formula; space group; system; theory; remark; ³³S principal hyperfine coupling constant of smallest magnitude [MHz]; ³³S principal hyperfine coupling constant of intermediate magnitude [MHz]; ³³S principal hyperfine coupling constant of largest magnitude [MHz]
low quartz (SiO2); -; nearest-neighbor S_O–Sn_Si pair, charge +1, spin 1/2, about C1 symmetry, nucleus: S with 1 Si at 2.17 Å and 1 Sn at 2.45 Å, part of the defect and with the most spin; HSE06; the isotropic part lacks core polarization; -62.4; -65.1; 187
wurtzite AlN; No. 186; nearest-neighbor S_N–Zr_Al pair, charge -1, spin 1/2, about C1 symmetry, nucleus: S with 3 Al at 2.18 to 2.19 Å and 1 Zr at 2.42 Å, part of the defect, 2.42 Å from the atom with the most spin; HSE06; "the ground state is unsure; the isotropic part lacks core polarization"; -10.2; -10.5; -11.4